Computed values

Compound; Case; Theory; Remark; log10 of the equilibrium fractional coverage by the intact molecule at 250 °C, ignoring reactions
amorphous Si3N4 with 4.3 NH2 and 4.3 NH per nm²; Ge2H6 adsorbed, 1.16 nm² cell, gas at 10 Pa; transition-state theory on r2SCAN+rVV10; "not checked against measurements; one patch of a glass that a learned potential made; the slab has a lower form"; -8.0